LAK on r²SCAN geometries run on GaAs (F-43m) with F on 6.25% of the As sites (1.4×10²¹ cm⁻³), periodic array of neutral dopants, at the undoped r2SCAN lattice, site symmetry mm2, no spin-orbit coupling (remark: not checked against measurements; the host is distorted throughout the cell) finished: energy of the L valley above the CBM (undoped) = 0.276 eV, dopant-induced change in the L-valley offset from the conduction band edge = -0.009 eV
r²SCAN run on F-43m GaP containing 7.7×10²⁰ cm⁻³ of C_P defects (3.12% of P sites), periodic array of neutral dopants, at the undoped r2SCAN lattice, no spin-orbit coupling (remark: not checked against measurements) finished: energy of the L valley above the CBM (undoped) = 0.184 eV, dopant-induced change in the L-valley offset from the conduction band edge = -0.042 eV, Γ-valley offset from the conduction band edge in the undoped material = 0.486 eV, change in Γ-valley energy upon doping, measured from the conduction band edge = -0.050 eV
TASK on r²SCAN geometries run on crystalline ZnTe (F-43m) containing 6.25 N_Te impurities per hundred Te sites (1.1×10²¹ cm⁻³), periodic array of neutral dopants, at the undoped r2SCAN+rVV10 lattice, no spin-orbit coupling (remark: not checked against measurements) finished: energy of the L valley above the CBM (undoped) = 0.263 eV
LAK on r²SCAN geometries run on GaAs (F-43m) with Mn on 3.12% of the Ga sites (6.9×10²⁰ cm⁻³), periodic array of neutral dopants, at the undoped r2SCAN lattice, site symmetry -43m, no spin-orbit coupling (remark: not checked against measurements) finished: energy of the L valley above the CBM (undoped) = 0.269 eV, dopant-induced change in the L-valley offset from the conduction band edge = 0.003 eV
r²SCAN run on AlSb (F-43m) with Ge on 3.12% of the Sb sites (5.4×10²⁰ cm⁻³), periodic array of neutral dopants, at the undoped r2SCAN+rVV10 lattice, no spin-orbit coupling (remark: not checked against measurements) finished: energy of the L valley above the CBM (undoped) = 0.229 eV, dopant-induced change in the L-valley offset from the conduction band edge = -0.008 eV, Γ-valley offset from the conduction band edge in the undoped material = 0.626 eV, change in Γ-valley energy upon doping, measured from the conduction band edge = -0.026 eV
TASK on r²SCAN geometries run on F-43m ZnTe containing 2.8×10²⁰ cm⁻³ of Li_Zn defects (1.56% of Zn sites), periodic array of neutral dopants, at the undoped r2SCAN+rVV10 lattice, no spin-orbit coupling (remark: not checked against measurements) finished: energy of the L valley above the CBM (undoped) = 0.262 eV, dopant-induced change in the L-valley offset from the conduction band edge = -0.004 eV
r²SCAN run on F-43m SiGe containing 3.7×10²⁰ cm⁻³ of Zn_Si defects (1.56% of Si sites), ordered alloy, periodic array of neutral dopants, at the undoped r2SCAN lattice, no spin-orbit coupling (remark: not checked against measurements) finished: energy of the L valley above the CBM (undoped) = 0.421 eV, dopant-induced change in the L-valley offset from the conduction band edge = -0.006 eV
r²SCAN run on crystalline ZnTe (F-43m) containing 6.25 Na_Zn impurities per hundred Zn sites (1.1×10²¹ cm⁻³), periodic array of neutral dopants, at the undoped r2SCAN+rVV10 lattice, no spin-orbit coupling (remark: not checked against measurements) finished: energy of the L valley above the CBM (undoped) = 0.355 eV, dopant-induced change in the L-valley offset from the conduction band edge = -0.018 eV